Calculated properties

- EuBiO4 (Fddd): the free ion's multiplets theoretical free-ion effective moment per f ion at room temperature 3.1 μ_B